With PET-OMat-S (machine-learned potential), we obtain for tetragonal IrRhNi2Al4 (space group P4/mmm) (remark: without LO-TO splitting) a highest-frequency Γ mode without LO–TO splitting of 403 cm⁻¹.

Calculations on tetragonal Ca6ZnGa (space group I4/mmm) with PBEsol (remark: without LO-TO splitting) yield a highest-frequency Γ mode without LO–TO splitting of 184 cm⁻¹.

With PBEsol, we obtain for tetragonal SrMg2PtSi (space group I4mm) (remark: without LO-TO splitting) a highest-frequency Γ mode without LO–TO splitting of 331 cm⁻¹.

With PBEsol, we obtain for trigonal MgBeZnTe3 (space group P3m1) (remark: without LO-TO splitting) a highest-frequency Γ mode without LO–TO splitting of 459 cm⁻¹.

With PET-OMAD-S (machine-learned potential), we obtain for trigonal Cd6Se5Te (space group P31m) (remark: without LO-TO splitting) a highest-frequency Γ mode without LO–TO splitting of 191 cm⁻¹.

Calculations on tetragonal Hf4NiGe (space group I422) with PET-OMat-S (machine-learned potential) (remark: without LO-TO splitting) yield a highest-frequency Γ mode without LO–TO splitting of 231 cm⁻¹.

Calculations on monoclinic ScBi2AlO6 (space group P21/c) with MACE-MPA-0 (machine-learned potential) (remark: without LO-TO splitting) yield a highest-frequency Γ mode without LO–TO splitting of 613 cm⁻¹.

With PBEsol, we obtain for tetragonal AgCu7 (space group I4/mmm) (remark: without LO-TO splitting) a highest-frequency Γ mode without LO–TO splitting of 249 cm⁻¹.

With PBEsol, we obtain for FeTi2Si2 (space group C2/m) (remark: without LO-TO splitting) a highest-frequency Γ mode without LO–TO splitting of 492 cm⁻¹.

With PET-OMAD-S (machine-learned potential), we obtain for orthorhombic LaAgZn2 (space group Pnma) (remark: without LO-TO splitting) a highest-frequency Γ mode without LO–TO splitting of 199 cm⁻¹.

Calculations on hexagonal Ca2CuAl3 (space group P63/mmc) with PBEsol (remark: without LO-TO splitting) yield a highest-frequency Γ mode without LO–TO splitting of 344 cm⁻¹.

With rVV10, we obtain for monoclinic Ta2WS5Se (space group Cm) (remark: without LO-TO splitting) a highest-frequency Γ mode without LO–TO splitting of 377 cm⁻¹.

With PET-OMat-S (machine-learned potential), we obtain for triclinic InSnSe3 (space group P-1) (remark: without LO-TO splitting) a highest-frequency Γ mode without LO–TO splitting of 187 cm⁻¹.

Calculations on Cr3Ru (space group P4/mmm) with SevenNet-l3i5 (machine-learned potential) (remark: doubtful: it relaxed to a cell whose proportions differ from the given one's by over 8%; without LO-TO splitting) yield a highest-frequency Γ mode without LO–TO splitting of 298 cm⁻¹.

Calculations on D022 WNi3 with MEAM (force field) (remark: without LO-TO splitting) yield a highest-frequency Γ mode without LO–TO splitting of 318 cm⁻¹.

Calculations on orthorhombic Ti2GaGe3 (space group Amm2) with PET-OMAD-S (machine-learned potential) (remark: without LO-TO splitting) yield a highest-frequency Γ mode without LO–TO splitting of 289 cm⁻¹.

With PBEsol, we obtain for ScZr3Cu4 (space group P4/mmm) (remark: without LO-TO splitting) a highest-frequency Γ mode without LO–TO splitting of 222 cm⁻¹.

With PET-OMat-S (machine-learned potential), we obtain for tetragonal CrCo5Al4 (space group P4/mmm) (remark: without LO-TO splitting) a highest-frequency Γ mode without LO–TO splitting of 391 cm⁻¹.

With MACE-MPA-0 (machine-learned potential), we obtain for rhombohedral Ag6Al (space group R-3) (remark: without LO-TO splitting) a highest-frequency Γ mode without LO–TO splitting of 171 cm⁻¹.

With PBEsol, we obtain for tetragonal Ti4CuGa5 (space group P4/m) (remark: without LO-TO splitting) a highest-frequency Γ mode without LO–TO splitting of 279 cm⁻¹.

Calculations on monoclinic Ag4SiSe4 (space group Cm) with MACE-MPA-0 (machine-learned potential) (remark: without LO-TO splitting) yield a highest-frequency Γ mode without LO–TO splitting of 375 cm⁻¹.

Calculations on monoclinic VNbO4 (space group P2/c) with MACE-MPA-0 (machine-learned potential) (remark: without LO-TO splitting) yield a highest-frequency Γ mode without LO–TO splitting of 769 cm⁻¹.

Calculations on monoclinic Sn3S4Se2 (space group C2/m) with LDA (remark: without LO-TO splitting) yield a highest-frequency Γ mode without LO–TO splitting of 319 cm⁻¹.

With EAM (force field), we obtain for tetragonal Zr4FeCu3 (space group P4/mmm) (remark: without LO-TO splitting) a highest-frequency Γ mode without LO–TO splitting of 228 cm⁻¹.

Calculations on triclinic Mg2Pb2Se3Te (space group P1) with PBEsol (remark: doubtful: it relaxed to a cell whose proportions differ from the given one's by over 8%; without LO-TO splitting) yield a highest-frequency Γ mode without LO–TO splitting of 232 cm⁻¹.

With MACE-MPA-0 (machine-learned potential), we obtain for RbCuCl3 (space group I4/mmm) (remark: without LO-TO splitting) a highest-frequency Γ mode without LO–TO splitting of 329 cm⁻¹.

Calculations on tetragonal Sr2TeH2 (space group I4/mmm) with PBEsol (remark: without LO-TO splitting) yield a highest-frequency Γ mode without LO–TO splitting of 892 cm⁻¹.

Calculations on tetragonal In2TeS4 (space group I4/m) with PBEsol (remark: without LO-TO splitting) yield a highest-frequency Γ mode without LO–TO splitting of 347 cm⁻¹.

Calculations on Co4Pt2Cu (space group R-3m) with PET-OMat-S (machine-learned potential) (remark: without LO-TO splitting) yield a highest-frequency Γ mode without LO–TO splitting of 280 cm⁻¹.

Calculations on rhombohedral Bi2SbTe (space group R-3m) with PBEsol (remark: without LO-TO splitting) yield a highest-frequency Γ mode without LO–TO splitting of 118 cm⁻¹.

Calculations on orthorhombic ScTi5Co6 (space group Immm) with PET-OMat-S (machine-learned potential) (remark: without LO-TO splitting) yield a highest-frequency Γ mode without LO–TO splitting of 308 cm⁻¹.

Calculations on tetragonal Y5Sc4Rh4 (space group I4/m) with PET-MAD-S 1.6 (machine-learned potential) (remark: without LO-TO splitting) yield a highest-frequency Γ mode without LO–TO splitting of 248 cm⁻¹.